| Formula | Symmetry | Case | Functional | Remark | Result |
|---|---|---|---|---|---|
| aqueous conversion of [Al(C3H5O3)(H2O)4]²⁺ (octahedral, singlet, ligand bound by 1 alcohol OH and 1 carboxyl O, protonated at coordinated alcohol O) to [Al(C3H5O3)(H2O)5]²⁺ (octahedral, singlet, ligand bound by 1 carboxyl O, protonated at alcohol O) | - | balanced by liquid water; ligand, in any protonation state: L-lactate | PBE0-D3(BJ)/SMD//B3LYP-D4 with no outer waters | not checked against measurements | standard Gibbs energy change at 25 °C 20.0 kJ/mol |
| Si₂N₂O | Cmc2₁ | Hᵢ–B_Si, charge -1, spin 1/2, about C1 symmetry, nucleus: O with 2 Si at 1.62 Å, 2.49 Å from the atom with the most spin | DD-PBE0 on HSE06 geometries | this charge is never the stable one | isotropic ¹⁷O hyperfine coupling a -13.7 MHz; axial ¹⁷O hyperfine coupling b (A∥ = a + 2b) -3.11 MHz; quadrupole coupling eQVzz/h of ¹⁷O -5.46 MHz; net spin on the atom (in its Voronoi cell) 0.018 electrons |
| hexagonal close-packed Ru | - | V_Ru–Si_Ru, in the energetically most favorable arrangement on its migration route | DFT-r2SCAN | a rival form or path lies close; the same calculation in PBEsol missed its lab check | lowest principal value of the elastic dipole (positive if it expands the crystal) -13.0 eV; middle principal value of the elastic dipole (positive if it expands the crystal) -10.8 eV; highest principal value of the elastic dipole (positive if it expands the crystal) -7.5 eV |
| bare W(110) | - | ordered monolayer of the alcohol C12H26O (R-OH → RO* + ½ H2, R = dodecyl), 3.54 molecules per nm², 1 per cell | optB88-vdW on rev-vdW-DF2 geometries | not checked against measurements | reaction energy per molecule (from the uncoated surface and the gas, negative if favourable) -2.94 eV |
| In-Ga-Zn oxide (amorphous, 10:1:1 metal atomic ratio) | - | In atom (bonded to 6 O; 3.73 Å from the defect) at an O vacancy holding one H (charge +1; as H on metal; the missing O was bonded to 4 In; nearest metals In at 2.2 Å, In at 2.2 Å, In at 2.3 Å, In at 2.3 Å and In at 3.4 Å) | HSE06 on r²SCAN geometries | such values missed their lab check, which had only other elements; a learned potential made the glass | quadrupole coupling C_Q of ¹¹⁵In -232 MHz |
| Ga vacancy near the interface of Al2O3 on GaN(0001) | - | GaN (0001) Ga-face against Al₂O₃, interface 1, 3.4 Å into GaN, site bonded to 4 N | DFT-HSE06 | one site in one model; this method missed its lab check | effective correlation energy U (charge -1) 0.26 eV |
| Sr₂Au₆Zn₃ | R3̄c | - | DFT-r2SCAN | - | lattice constant a (hexagonal axes) 8.466 Å; lattice constant c (hexagonal axes) 21.769 Å |
| Si–Ge bond-breaking step for Si(OSiH₃)(GeH₃)₂-GeH₃ + OH⁻ in aqueous solution (cluster model of the SiGe underlying the native oxide) | - | 3 extra explicit H2O, [etchant] = 1 M, associative pathway | ωB97M-V/SMD//B3LYP-D4 | this method missed its lab check | Gibbs energy of the reactant complex relative to the separated reactants (25 °C) 34.5 kJ/mol; Gibbs energy of the first intermediate relative to the separated reactants (adduct, 25 °C) 2.1 kJ/mol; Gibbs energy of the second transition state relative to the separated reactants (Si-Ge breaks, 25 °C) 3.8 kJ/mol; Gibbs energy of the second intermediate relative to the separated reactants (with the bond broken and a new group on the center, 25 °C) -16.6 kJ/mol; Gibbs energy of the third transition state relative to the separated reactants (H transfer, 25 °C) -5.4 kJ/mol; Gibbs energy of the product complex relative to the separated reactants (25 °C) -95.5 kJ/mol |